Simulation summary

According to PBEsol ΔSCF on r2SCAN+rVV10 geometries, an F atom (in F4W; bonded to W; one of 3 alike) of reacted WF6 (split into F4W (on N and Si) and 2 × F (on Si)) on bare β-Si3N4(0001) (coverage 0.67 per nm²) (remark: not checked against measurements; the surface is metastable, as it has a lower form; other products may be lower; less sure, as electrons probably drifted into a level that the hole pulls down) has a F 1s binding energy minus that of F bonded to W in gaseous WF6 of -1.14 eV.
At the DFT-PBEsol level, a rutile TiO2 supercell (8 formula units) containing 1 oxygen vacancy and 2 Al substituting for Ti (coherent (110) epitaxy on IrO2, most stable of the configurations tested, Cm, axes in the ideal rutile setting with a ≤ b) (remark: the same calculation in r2SCAN+rVV10 missed its lab check; the cell is polar, so this may be a frozen ferroelectric's response; r2SCAN+rVV10 missed a lab check of how strain shifts anatase's soft mode; undoped rutile TiO2 comes out much too soft) shows a soft-mode frequency along the a axis of 178 1/cm, an ω_soft (E ∥ b) of 178 1/cm, a soft-mode frequency ωs in the c direction of 183 1/cm, a fraction of the a-axis ionic permittivity due to the soft mode of 0.12, a soft-mode fraction of the ionic dielectric constant along b of 0.12 and a relative contribution of the soft mode to the lattice dielectric constant along c of 0.30.
At the DFT (LDA) level, Zn and Zr co-doped wurtzite AlN (16.7% and 16.7% of cation sites, respectively) (film orientation (0001), 0% biaxial strain, Al32Zn8Zr8N48 simulation cell, one quasi-random structure) (remark: not checked against measurements) shows a static dielectric constant in the c-plane, strain-clamped of 10.47 and a low-frequency dielectric constant for E ∥ c, clamped cell of 14.53.
At the r2SCAN+rVV10 level, the noncentrosymmetric orthorhombic Pca2₁ polymorph of HfO2 (in-plane lattice fixed to the polar phase's (001) plane at -2% biaxial strain, most stable orientation of this phase) shows an effective coordination number around Hf of 6.8, a mean bond distance of Hf to its bonded neighbours of 2.131 Å, an effective coordination number around O of 3.4 and a mean bond distance of O to its bonded neighbours of 2.129 Å.
According to rev-vdW-DF2//r2SCAN+rVV10, the reaction MoCl4* → MoCl3* + Cl* (further dissociation; following MoCl5 → MoCl4* + Cl*; the grafted Mo is bonded to four W of the surface) on clean tungsten (110) surface (cell cross-section 1.13 nm² parallel to the surface) (remark: not checked against measurements) has an activation energy Ea of 0.07 eV.
At the r2SCAN+rVV10 level, O3/GaN(10-10), clean surface (undissociated, 1.01 molecules/nm²) (remark: at best metastable, as a reacted form is lower in r2SCAN+rVV10) shows a shortest O-Ga bond length between adsorbate and surface of 1.85 Å, a shortest O-N bond length between adsorbate and surface of 1.44 Å and a largest change in d(O–O) from the free to the adsorbed molecule of 0.235 Å.
At the r2SCAN+rVV10 level, the etch step (*O)3SiF + CF3(g) → (*O)2SiF• + *OCF3 (CF3• breaking the Si-O back bond, from the O side) on α-cristobalite SiO2(101), θ(F) = 4.9 nm⁻² (simulation cell with a 1.63 nm² cross-section parallel to the surface) shows an interatomic O-C distance in the activated complex (bond made by the reaction) of 2.02 Å, a r(Si-O) at the TS, bond broken of 1.75 Å and a lower bound on the imaginary frequency of the first-order saddle point of 170 1/cm.
At the hybrid DFT (HSE06) level, (La, Ta) co-doped monoclinic ZrO2 (P21/c) with 3.12% La and 3.12% Ta on the cation sites (σ = 0, single SQS configuration, Zr30LaTaO64) (remark: not checked against measurements) shows an orientationally averaged ε∞ of 4.52.
At the transition-state theory on rev-vdW-DF2//r2SCAN+rVV10 level, MoF6 adsorbed on TiN(111), with a full layer of F in the places of the next N (0.93 nm² cell) (remark: not checked against measurements; includes a rearrangement of the surface) shows an Arrhenius activation energy for molecular desorption (250 °C) of 1.26 eV, a log10 of the first-order rate constant for molecular desorption in s⁻¹ at 150 °C of 0.9, a log10 of the first-order rate constant for molecular desorption in s⁻¹ at 250 °C of 3.8, a log10 of the first-order rate constant for molecular desorption in s⁻¹ at 350 °C of 5.8 and a log10 of the first-order rate constant for molecular desorption in s⁻¹ at 450 °C of 7.1.
At the r2SCAN+rVV10 level, Ca and Hf co-doped wurtzite GaN (25% and 25% of cation sites, respectively) (fully relaxed, single Ga24Ca12Hf12N48 SQS, single domain) (remark: not checked against measurements) shows an e33 piezoelectric coefficient of 1.99 C/m2, an e31 piezoelectric coefficient of -0.56 C/m2, an e15 piezoelectric coefficient of -0.26 C/m2 and an effective thin-film piezoelectric coefficient e31,f of -1.95 C/m2.
According to rev-vdW-DF2, the reaction CoCp(CO)* → Co(CO)* + (Cp)* on Al/Co-terminated CoAl(110) (remark: this method puts whole depositions too far uphill) has a ΔEr (each adsorbed species calculated separately) of 0.93 eV.
At the HSE06 on r2SCAN geometries level, substitutional Si on the As site at the As-core 30° Shockley partial in gallium monoarsenide [F-43m, no. 216] (Burgers vector 1/6⟨112⟩, line along ⟨110⟩, glide plane (111), core structure: glide set, with its core atoms paired along the line, one defect per 16.0 Å of line) (remark: the same calculation in r2SCAN missed its lab check in Si; includes the potential of a charged line, which depends on the cell) shows a binding energy to the dislocation (positive = attractive) at a Fermi level 0.12 eV above the VBM of 0.64 eV and a binding energy to the dislocation (positive = attractive) at a Fermi level 0.93 eV above the VBM of 0.64 eV.